- KCO2N6 [P-1]: DFT-r2SCAN enthalpy of formation 0.00 eV atom⁻¹
- monoclinic Fe3O2F4 [C2]: r2SCAN+U Fe–O nearest-neighbor distance 1.88 Å, Fe–F nearest-neighbor distance 1.99 Å